Computed values

| Compound | System | Functional | Atoms-in-molecules (AIM) charge on Mn [e] | Hirshfeld moment on Mn [Bohr magnetons] | M_tot [Bohr magnetons] | Shortest Mn-O distance [angstrom] |
|---|---|---|---|---|---|---|
| free-standing h-BN monolayer with one B vacancy, the 3 atoms bordering it swapped for O, plus one Mn adatom | where the adatom comes to rest | r2SCAN+rVV10 | 0.12 | 4.98 | 5 | 2.66 |